Calculated properties

La₃MoO₆ [P1] was studied in DFT-r2SCAN, where its E_f equals -3.2 eV/atom.

Fe₂Al₉ [P2₁/c] was studied in DFT-r2SCAN, where its G equals 64 GPa and its E-modulus equals 159 GPa.

KLi6Ni2N3 [P-3m1] was studied in DFT-r2SCAN, where its crystallographic density Dx equals 2.67 g/cc, its atomization energy per atom equals 3.16 eV/atom and its D(EF) equals 0.137 per eV per atom.

KBa4Bi3O [I4/mcm] was studied in G₀W₀@r2SCAN (with r2SCAN's spin-orbit coupling added), where its calculated direct bandgap Eg,dir (G0W0 with SOC) equals 1.53 eV and its calculated energy of the minimum direct gap above Eg in G₀W₀ with SO coupling equals 0.10 eV.

Within r2SCAN, Reuss's bound at 300 K, TlBiO4 [P21/c] is found to have a r2SCAN Reuss-averaged bulk modulus at 300 K of 109.4 GPa.

Zr4W3Os9 [Pm-3m] was studied in DFT-r2SCAN, where its largest atom-resolved magnetic moment equals 0.77 μB, its magnetization equals 0.00 T, its magnitude of the spin polarization at the Fermi level equals 0.00 % and its energetic preference for ferromagnetism over the lowest-lying alternative ordering equals -14 meV per magnetic atom.

BeMn2F6 [C2/c] was studied in r2SCAN+U, where its net spin moment equals 0.0 μB per atom.

Within r2SCAN+rVV10, SnW2Se6 [R-3m] is found to have a crystallographic density Dx of 7.47 g/cc, an energy relative to the most stable decomposition products of 148 meV/atom and an atomization energy per atom of 4.46 eV/atom.

Within PBEsol+DMFT at 600 K with a fixed double counting, TiPdSb [F4̄3m] (double counting: fixed, bands: pbesol, kelvin: 600) is found to have a proportion of states on the magnetic ions at the poorer edge of the DMFT band gap, defined as 0 if the gap is absent or set by a broad band of 0.00 %.

CoPt2Zn [P4/mmm] was studied in DFT-r2SCAN, where its E_f equals -0.4 eV/atom.

Cu2NiIn [Cmcm] was studied in DFT-r2SCAN, where its crystallographic density Dx equals 9.36 g/cc, its energy relative to the most stable decomposition products equals 70 meV/atom, its atomization energy per atom equals 3.75 eV/atom and its D(EF) equals 0.40 per eV per atom.

MgIn₂SiN₄ [Pc] was studied in DFT-r2SCAN, where its E_f equals -0.7 eV/atom.